Computed values

triclinic Pt4Ag2Au5 [P-1, triclinic] / r²SCAN / electric field gradient Vzz at Ag: -3.32 ×10²¹ V/m² / asymmetry parameter η of the Ag EFG tensor: 0.75
Cu2HgSnTe2Se2 [C2] / r2SCAN+rVV10 / electric field gradient Vzz at Cu: -1.39 ×10²¹ V/m² / asymmetry parameter η of the Cu EFG tensor: 0.43 / size of the Cu NMR quadrupolar coupling CQ: 7.37 MHz / highest Cu NQR frequency: 3.80 MHz / electric field gradient Vzz at Sn: -2.71 ×10²¹ V/m² / asymmetry parameter η of the Sn EFG tensor: 0.04